Computed values

compound	system	method	remark	mean energy of the second-lowest majority-spin W d level in the conduction band above the valence band edge [eV]	lower edge of the second-lowest majority-spin W d resonance in the conduction band relative to the valence band maximum [eV]	E_top(second-lowest W d level, majority spin, in CB) − E_VBM [eV]	tungsten (W) d level filling, second-lowest majority-spin level in the conduction band [%]	W weight of the second-lowest majority-spin W d level in the CB [%]
R3m phase of InGaZnO4 with tungsten impurities occupying 6.25% of the zinc lattice sites (7.7×10²⁰ per cm³)	crystal with Ga and Zn in separate layers, periodic array of neutral dopants, at the undoped r2SCAN lattice, site symmetry 3m, no spin-orbit coupling	r2SCAN	not checked against measurements	4.45	4.38	4.48	0.0	57